Computed values

Task: estimate the rev-vdW-DF2 result for a bilayer heterojunction with a WS₂ top layer and a polar CuGaP₂Se₆ bottom layer (2×2 on 1×1 supercell, polar layer strained to match, polarization pointing away from WS₂, which sits on the Cu-free side) (remark: not checked against measurements).
Answer: VBM relative to the vacuum level above -5.892 eV and vacuum-aligned CBM (top-side vacuum reference) -5.014 eV

Task: estimate the r2SCAN-D4/SMD//B3LYP-D4 result for Si–O scission by 2 HF(aq) in the SiF₃-OSiH₃ cluster representing SiO₂ (reactants plus 3 explicit H2O, preformed etchant complex conc. 1 M, associative mechanism) (remark: this method missed its lab check).
Answer: Gibbs free energy of activation ΔG‡ at 25 °C for the greatest climb from the reactants or any previously reached minimum 22.1 kJ mol⁻¹ and log10 of the pseudo-first-order Eyring rate constant per bond in s⁻¹ at 25 °C and 1 mol/L preassociated etchant 8.9

Q: What does DFT-r2SCAN give for an O atom (bonded to 2 Ga and 1 Zn; 2.89 Å from the defect) at an O vacancy holding one H (charge +1; as H on metal; the missing O was bonded to 1 Ga and 2 Zn; nearest metals Ga at 1.7 Å, Zn at 1.8 Å, Zn at 2.4 Å, Zn at 3.3 Å and Zn at 3.4 Å) in reduced-density amorphous InGaZnO₄ (ρ = 5.53 g cm⁻³) (remark: not checked against measurements; a learned potential made the glass; without the cell's charged background, about 0.2 eV higher per unit of positive charge; with the core hole its sign may differ)?
A: The O 1s XPS binding energy shift (initial-state approximation) referenced to the mean of all O sites in the defect-free film is 0.44 eV and the initial-state ΔBE(O 1s) vs. the same atom without the defect is 0.07 eV.

Task: estimate the DFT-r2SCAN result for the 60 In atoms in a-In-Zn-O (cation ratio In:Zn = 5:1) (quenched sample no. 1, free of defects) (remark: not checked against measurements; a learned potential made the glass).
Answer: rms deviation of per-atom initial-state In 1s shifts from their mean 0.28 eV, lowest initial-state In 1s BE shift relative to the site average -0.63 eV and largest positive deviation of the initial-state In 1s core-electron binding energy (CEBE) from its mean over the atoms 0.72 eV

Task: estimate the r2SCAN+rVV10 result for w-AlN:Y with Y at 41.7% of cation sites (zero stress, one Al₂₈Y₂₀N₄₈ SQS supercell, coherent switching path through the planar layered-hexagonal structure) (remark: not checked against measurements).
Answer: activation barrier for ferroelectric switching 158.2 meV per formula unit and energy of the switched state referenced to the as-built state, dopants staying on the same sites -9.2 meV per formula unit

Task: estimate the DFT-PBEsol result for a perovskite superlattice with SrTiO₃ and BaZrO₃ layered parallel to the (110) plane (1 and 1 cation planes in turn, stress-free, space group Fmm2, pseudocubic axes a ≤ b) (remark: the same calculation in PBEsol on the r2SCAN+rVV10 structure missed its lab check).
Answer: high-frequency dielectric constant along a 5.32, ion-clamped dielectric constant along b 5.32 and clamped-ion dielectric constant in the c direction 4.93

Task: estimate the HSE06 on r2SCAN geometries result for SiO₂ (space group #152) (alpha-quartz form, pure shear stress on (101̄1) along [1̄21̄0], cell otherwise relaxed) (remark: the indices depend on the axes' setting, which may be turned 180° about c from the usual one; on a coarse k-mesh that may miss the band edges).
Answer: Eg at the highest stress reached with r2SCAN 5.85 eV

Task: estimate the r2SCAN+rVV10 result for single Ga atom on Se-deficient freestanding monolayer 1T-HfSe₂, one Se atom removed from the top surface (remark: this method missed its lab check).
Answer: maximum binding energy over all sites, relative to the free atom (positive = bound) 2.29 eV, transition-state energy for penetration relative to the free atom -0.18 eV, energy relative to bulk Ga at its deepest site 0.75 eV, transition-state energy for passing through the sheet, relative to bulk Ga 2.85 eV, ΔE_min (ref. adatom on pristine sheet) -0.12 eV and energy of the penetration transition state referenced to the adatom on the pristine sheet 1.98 eV